Simulation summary

antipolar Pbca-ZrO2 with 1.56% O-site vacancies that are not charge-compensated, lattice-matched to the (111) plane of the polar phase at +2% biaxial strain, in its own lowest-energy orientation, Zr32O63 supercell
functional: r²SCAN+rVV10
ECN(Zr): 6.7
mean bond length around Zr: 2.162 Å
ECN(O): 3.4
mean bond length around O: 2.161 Å

perovskite (SrZrO3)_8 cell with 1 O missing and Sc occupying 2 of the Zr positions, configuration: lowest-energy found, stress: none, space group: Pm
functional: r²SCAN+rVV10
remark: not checked against measurements
effective co-ordination number of zirconium: 6
maximum displacement d_max of Zr from its ideal site: 0.04 Å
mean bond distance around Sc: 2.035 Å
minimum Sc bond distance d_min: 1.932 Å
effective co-ordination number of scandium: 4.9
maximum displacement d_max of Sc from its ideal site: 0.16 Å

perovskite BaZrO3 with 1 substitutional Ga_Zr and 1 interstitial H in 8 formula units, configuration: lowest-energy found, stress: none, space group: Pm
functional: r²SCAN+rVV10
remark: not checked against measurements; its symmetry isn't settled
effective co-ordination number of zirconium: 6
maximum displacement d_max of Zr from its ideal site: 0.11 Å
mean bond distance around Ga: 2.029 Å
minimum Ga bond distance d_min: 1.921 Å
effective co-ordination number of gallium: 5.6
maximum displacement d_max of Ga from its ideal site: 0.19 Å